{"formula": "S-Ge-Te glass (36 at.% Ge and 14 at.% Te, balance S)", "xc": "r2SCAN", "remark": "a learned potential made the glass", "static relative permittivity εr": 10.0}
{"formula": "Ge-Te-Se-Si glass (27 at.% Te, 24 at.% Se and 6 at.% Si, balance Ge)", "xc": "r²SCAN with HSE06's shift", "remark": "a learned potential made the glass; this method failed a lab check: Tauc gap, between like materials", "calculated Tauc gap [eV]": 0.625}
{"formula": "SiBON glass (24.5 at.% Si, 14.4 at.% B, 42.2 at.% O and 18.9 at.% N)", "xc": "r²SCAN with HSE06's shift", "remark": "a learned potential made the glass", "calculated Tauc gap [eV]": 5.80, "real part of the refractive index at 633 nm": 1.596}
{"formula": "amorphous Co61Fe27Hf12", "xc": "r2SCAN", "remark": "a learned potential made the glass", "mass density (ρ) [g/cc]": 9.711, "mean coordination": 12.7, "bond length averaged over all bonds [angstrom]": 2.609, "E_form [eV per atom]": -0.0219}
{"formula": "Se-In-S-Ge glass (20 at.% In, 16 at.% S and 14 at.% Ge, balance Se)", "xc": "r²SCAN with HSE06's shift", "remark": "a learned potential made the glass", "real part of the refractive index at 1550 nm": 2.562}
{"formula": "SiMgBON glass (23.1 at.% Si, 17.1 at.% Mg, 2.6 at.% B, 37.2 at.% O and 20 at.% N)", "xc": "r²SCAN+rVV10", "remark": "a learned potential made the glass", "bond length averaged over all bonds [angstrom]": 1.850, "E_form [eV per atom]": -2.26}
{"formula": "tantalum titanium niobium oxide glass (Ti/(Ta+Ti+Nb) = 0.42, Nb/(Ta+Ti+Nb) = 0.08)", "xc": "r2SCAN", "remark": "a learned potential made the glass", "static relative permittivity εr": 22.2}
{"formula": "SiAlON glass (26.4 at.% Si, 10.8 at.% Al, 50.2 at.% O and 12.6 at.% N)", "xc": "r2SCAN", "remark": "a learned potential made the glass", "static relative permittivity εr": 5.42}